| compound | space group | system | theory | remark | result | experimental value |
|---|---|---|---|---|---|---|
| rock-salt CdO | - | - | RPBE | the same as its TO mode, since it is a metal in this method | zone-centre longitudinal optic mode frequency 207 1/cm | zone-centre LO phonon 527 cm⁻¹ (cubic) |
| triclinic Rb2In2Te6O16 | P-1, triclinic | - | r²SCANh | - | computed minimum direct band gap 4.37 eV | - |
| zinc-blende GaAs | F-43m, cubic | on the r2SCAN structure | AFQMC | - | atomization energy per atom 3.40 eV atom⁻¹ | cohesive energy 3.26 eV per atom (printed per chemical bond, four bonds per atom pair) |
| rhombohedral NiS | - | - | r²SCAN+rVV10 | - | spin magnetic moment of Ni 0.29 μ_B | NiS (NiAs type, P63/mmc): ordered moment 1.7 μB (for Ni, low-temperature phase, approximate) |